Task: estimate the r2SCAN+rVV10 result for Sr2GeS4 in Ama2, No. 40.
Answer: electron effective mass m* 0.60 m_0